Compound, Space group, System, Method, Remark, Result
SnSi₅C₆, No. 5, at a pressure of 5 GPa, GFN1-xTB (tight binding), -, direction-averaged hole mass m_h (harmonic mean) 0.798 m₀
WMoS₄ (tungsten molybdenum sulfide), No. 160, uniaxial strain ε = +2% along [112̄0], PBE+D3(BJ), -, direction-averaged hole mass m_h (harmonic mean) 0.623 m₀; E(ε) − E(0) 4.439 meV atom⁻¹; longitudinal stress in uniaxial tension (+) or compression (−) 4.171 GPa
Sc₃In₂N₅ (scandium indium nitride), No. 166, "uniaxially strained by +2% along [0001], zero transverse strain", vdW-DF-C09, -, direction-averaged hole mass m_h (harmonic mean) 0.418 m₀
Mg₃H₄O₅, No. 164, -, PBEsol+D3, -, direction-averaged hole mass m_h (harmonic mean) 1.186 m₀
cubic perovskite PbRbBr₃, -, -, DFT-r2SCAN, -, direction-averaged hole mass m_h (harmonic mean) 0.171 m₀
W₄S₇Se, No. 6, uniaxial strain ε = -0.5% along [010], PBE+D3(BJ), -, direction-averaged hole mass m_h (harmonic mean) 0.666 m₀; E(ε) − E(0) 0.374 meV atom⁻¹; longitudinal stress in uniaxial tension (+) or compression (−) -1.202 GPa
Al₃La₃N₂O₆, No. 8, uniaxial strain ε = +1.5% along [010], DFT-PBEsol, -, direction-averaged hole mass m_h (harmonic mean) 3.648 m₀; E(ε) − E(0) 1.623 meV atom⁻¹; longitudinal stress in uniaxial tension (+) or compression (−) 2.421 GPa
inverse spinel Cd2SnO4, Imma, -, GLLB-SC, doubtful, direction-averaged hole mass m_h (harmonic mean) 2.269 m₀
AlB3N3P, Imm2, -, MS2, -, direction-averaged hole mass m_h (harmonic mean) 0.573 m₀
MgSnO₃ (magnesium tin oxide), No. 99, -, mBJ, doubtful, direction-averaged hole mass m_h (harmonic mean) 3.247 m₀
YAlGa₂N₄ (yttrium aluminum gallium nitride), No. 160, with the lattice vectors of YScGa₂N₄, DFT-PBEsol, -, direction-averaged hole mass m_h (harmonic mean) 0.497 m₀
ZrGeSi2O8, Pm, -, r²SCAN+D3(BJ)-ATM, -, direction-averaged hole mass m_h (harmonic mean) 1.680 m₀